DFT results

SiO2/Si(111) stack, Si atom (bonded to 4 O at 1.59 to 1.75 Å; 2.3 Å from the defect's centre; 1.8 Å into the amorphous SiO2 from the interface) at interstitial H (charge +1; 1.4 Å into the amorphous SiO2 from the interface) in a stack
functional: HSE06 ΔSCF
remark: atoms' shifts narrowly missed their lab check; one small model of the interface; the frozen core made Si's shifts 12% too large in test molecules; includes this model's interface dipole
ΔBE(Si 2p) vs. the interior mean of defect-free Si: 4.77 eV